First-principles data

crystal, symmetry, method, mean plasma frequency [eV]
Lu2ZrSb2, "P4/nmm, tetragonal", "PBEsol, from the Fermi surface", 2.75
ThGeSb, "P4/nmm, tetragonal", "r2SCAN, from the Fermi surface", 4.48